Calculated properties

An O atom (bonded to 1 In and 2 Ga; 3.06 Å from the defect) at interstitial H (charge -1; as H on metal; nearest metals Ga at 1.9 Å, In at 1.9 Å, Ga at 3.2 Å, Ga at 3.2 Å and Ga at 3.4 Å) in amorphous InGaZnO4 was studied in r²SCAN (remark: not checked against measurements; a learned potential made the glass; usually not the lowest form at this charge; includes a lasting rearrangement of the glass; without the cell's charged background, about 0.2 eV higher per unit of positive charge; with the core hole its sign may differ), where its initial-state oxygen 1s core-electron binding energy minus its mean value in the film without defects equals 0.45 eV and its defect-induced initial-state shift in the O 1s binding energy of the same atom equals -0.10 eV.